Simulation summary

A C atom (bonded to H and 2 C; C-C 1.38 to 1.39 Å; one of 2 alike) of intact adsorbed pyridine on bare a-Al₂O₃ (coverage 0.90 per nm²) was studied in HSE06 ΔSCF on r2SCAN+rVV10 geometries (remark: not checked against measurements; one small patch, and a learned potential made the glass; a bond of the surface opens; less sure, as electrons probably drifted into a level that the hole pulls down), where its core-level C 1s binding-energy shift (relative to C bonded to H and 2 C in gaseous pyridine, the lower in binding energy of 2 such) equals 1.33 eV.
the reaction SiI₂OCH(CH₂N(CH₃)₂)(CH₃)* → SiIOCH(CH₂N(CH₃)₂)(CH₃)* + I* on Ni/Si-terminated NiSi(010) (axes b < a < c) was studied in rev-vdW-DF2 (remark: not checked against measurements; the surface itself rearranges), where its reaction energy (each species adsorbed separately) equals -0.54 eV.
Within HISS + one-dimensional multiphonon theory with HSE06 coupling, a vacancy–Mg defect pair (Vac_Si–Mg_Si) in 4H-SiC (on the quasi-cubic site of Si and the quasi-cubic site of Si, net spin 1 μB at charge -1 and 2 μB at charge -2, in a metastable form at charge -2) (remark: the same atoms are lower as another defect; may be a broken-symmetry spin state; the spin is unsure; the pair isn't bound at some charges; other routes probably dominate; such values missed their lab check badly, and real capture can be far faster) is found to have a direct multiphonon capture cross-section at 300 K (electron capture at charge -1) of 1.9e-23 cm².
Within optB88-vdW on rev-vdW-DF2 geometries, an ordered monolayer of the carboxylic acid C12H25NO2 (R-COOH → RCOO* + ½ H2, R = 11-aminoundecyl) on pristine Ru(0001) (remark: not checked against measurements; a small difference, which magnifies errors) is found to have a reaction energy per added molecule (on going from 3.97 to 4.54 per nm², negative if favourable) of -2.8 eV and a reaction energy per added molecule (on going from 4.54 to 5.29 per nm², negative if favourable) of -2.4 eV.
the aqueous oxidation of the Al-Sb bond of AlCl2(H2O)-SbH2 (a cluster model of AlSb) by Br2 (3 further explicit waters, etchant at 1 mol/L, one-step oxidation) was studied in PBE0-D3(BJ)/SMD//B3LYP-D4 (remark: this method missed its lab check; the change with temperature is unreliable; rough, as its top isn't a saddle; the metal has fewer neighbors than in many solids, so may react far more easily than its film; the metal may hold too few waters; ωB97M-V's barriers on metals are below measured ones), where its log10 of the Eyring rate per bond in s⁻¹ (80 °C, 1 mol/L of etchant) equals 9.4.
A Li–Sr defect pair (Liᵢ–Sr_Hf) in baddeleyite-type HfO₂ (net spin 0 μB at charge +1 and 1 μB at charge 0) was studied in DD-r2SCAN (remark: one charge is never the lowest (negative U); the carrier changes its orbital on the way; one vibration describes it poorly; from an extrapolated curve; such barriers missed their lab check, and real ones can be far lower), where its classical capture barrier from the configuration-coordinate curves (electron capture at charge +1) equals 0.00 eV and its Marcus capture barrier (electron capture at charge +1) equals 0.13 eV.
Within G0W0@ωB97X-D3(BJ)//ωB97X-D3(BJ), gaseous Ir(NH2)2 (name: diamidoiridium) (remark: not checked against measurements) is found to have a binding energy of occupied level 7 (counted from the highest, with levels of like energy grouped) of 10.0 eV, a binding energy of occupied level 8 (counted from the highest, with levels of like energy grouped) of 11.4 eV, a binding energy of occupied level 9 (counted from the highest, with levels of like energy grouped) of 12.8 eV, a binding energy of occupied level 10 (counted from the highest, with levels of like energy grouped) of 15.9 eV, a binding energy of occupied level 11 (counted from the highest, with levels of like energy grouped) of 16.6 eV and a binding energy of occupied level 12 (counted from the highest, with levels of like energy grouped) of 26.3 eV.
Within HSE06 on r2SCAN geometries, Zn₂SnO₄ (P₄₁₂₂) doped to 3.1×10²¹ cm⁻³ with F on the O sublattice (6.25% of sites) (periodic array of neutral dopants, site beside 3 Zn and 1 Sn, at the undoped r2SCAN lattice, site symmetry 1, no spin-orbit coupling) (remark: not checked against measurements; another form is close in energy, and other methods may prefer it) is found to have a Fermi level above the conduction band edge (undoped host with as many electrons in rigid bands) of 1.938 eV and a density of states at the Fermi level (undoped host with as many electrons in rigid bands) of 3.4e+21 per eV per cm³.